First-principles data

compound  space group  case  theory  remark  result
amorphous InGaZnO4 (cooled at 3 K/ps)  -  Ga atom (bonded to 4 O; to 5 O without the defect; 2.75 Å from the defect) at an O vacancy holding one H (charge -1; as H on metal; the missing O was bonded to 1 In, 1 Ga and 2 Zn; nearest metals Ga at 1.2 Å, Ga at 1.7 Å, Ga at 2.8 Å, Zn at 3.0 Å and In at 3.3 Å)  r2SCAN  not checked against measurements; a learned potential made the glass; it may ionize in a larger cell; metals trap two of the electrons, and in HSE06 such forms are almost never as stable as charge +1; without the cell's charged background, about 0.2 eV higher per unit of positive charge; with the core hole its sign may differ  initial-state Ga 1s core-level shift (CLS) from the mean Ga binding energy in the defect-free film -0.01 eV; defect-induced initial-state shift in the Ga 1s binding energy of the same atom 0.07 eV
adsorbate-free Si(001)-(2x1)  -  band of the rock of SiH2 bonded to Cl and Si (mixed with the motion of the slab's own bonds; one mode per cell) at the reacting site after the step SiH3Cl(g) → SiH2Cl* + H* (at the two atoms of one dimer (bare Si and bare Si)), slab model with a cell area of 2.4 nm²  PBEsol  the product may have lower forms  harmonic vibrational frequency 467 cm⁻¹
a-TiO2 with a surface OH coverage of 4.1 per nm²  -  tricarbonyl(trimethylenemethane)ruthenium adsorbed on a full inhibitor layer of acetylacetone (enol) (bound by Hacac + OH* → C5H7O2* + H2O; 2.0 per nm²), 1.46 nm² periodic slab model  transition-state theory on ωB97M-V//r2SCAN+rVV10  not checked against measurements; one patch of a glass that a learned potential made; with estimated vibrations  activation energy of non-dissociative desorption at 250 °C (Arrhenius) 0.77 eV; log10 of the rate constant for non-dissociative desorption in s⁻¹ at 150 °C 8.4; log10 of the rate constant for non-dissociative desorption in s⁻¹ at 250 °C 10.1; log10 of the rate constant for non-dissociative desorption in s⁻¹ at 350 °C 11.3
m-HfO2  -  Co_Hf center, charge -2, spin 3/2, about C1 symmetry, nucleus: Co with 6 O at 2.06 to 2.29 Å, part of the defect and with the most spin  PBEsol on HSE06 geometries  transition-metal guests' couplings missed their lab check; the orbital term is left out, and may be large  ⁵⁹Co Fermi contact coupling constant -146 MHz; anisotropic ⁵⁹Co hyperfine parameter b (A∥ = a + 2b) 19.6 MHz
interstitial F at the coincidence interface of Al3Sc(111) with O-terminated α-quartz SiO2(0001)  -  one solute atom per 0.87 nm², matched at 3:4 surface cells, rotated by 30°, SiO2 strained by 1.7% and 1.7%  RPBE  not checked against measurements; an idealized interface, with no sites tried inside the SiO2; the partner has distorted; a lower structure may exist  segregation energy at the most stable site, relative to an interstitial site in bulk Al3Sc (negative = favourable) -3.32 eV
TiO2:Mg,H (rutile, 1 Mg_Ti + 2 H_i in 16 f.u.)  -  most favorable arrangement found, P1 symmetry, no external stress  PBEsol  not checked against measurements; the rutile cell can't hold a distortion that may lower it  wavenumber of the lowest-lying optic mode at the Brillouin-zone centre (50-atom cell, no LO–TO splitting) 32 cm⁻¹; highest long-wavelength optical phonon frequency (50-atom cell, no longitudinal-transverse splitting) 3254 cm⁻¹
β-Ga2O3  C2/m  nearest-neighbor C_O–Sn_Ga pair, charge +1, at a 3-fold site of O and a 6-fold site of Ga, Cs symmetry, local vibrational mode: the only one, mainly a stretch of Sn-C  PBEsol at r2SCAN's lattice  its lab check passed, but had no case like this; may lie within the host's longitudinal optical band  harmonic frequency 815 cm⁻¹
otherwise clean Si(111)-2×2 with adatoms  -  reaction Cl* + H* → HCl(g) (recombinative desorption) at an adatom and the nearest rest atom (Ge-Cl and Ge-H), 1.54 nm² cell  transition-state theory on RPBE//r2SCAN+rVV10  r2SCAN+rVV10 missed its lab check on barriers  log10 of the rate constant in s⁻¹ at 400 °C 0.5; log10 of the rate constant in s⁻¹ at 600 °C 3.4; log10 of the rate constant in s⁻¹ at 800 °C 5.3; log10 of the rate constant in s⁻¹ at 1000 °C 6.6